DFT results

crystal; space group; theory; atomic volume [Å3/atom]
TaNb2MoCo2; Fmm2, orthorhombic; SevenNet-l3i5 (machine-learned potential); 15
TiAuAl; F-43m, cubic; r²SCAN; 19